DFT results

compound, system, functional, remark, "E_removal (easiest site found, any ligands from the surface) [eV]"
"AlN(0001) at θ(F) = 0.75 ML with respect to top-layer Al, with 6.0 × 10¹⁴ HF cm⁻² adsorbed", "removal of one surface atom as NH3(g), 1.00 nm² supercell", r2SCAN+rVV10, "not checked against measurements; a rebuilt layer, which a real surface needn't reach; an upper bound; the polar slab has an unscreened field", 2.33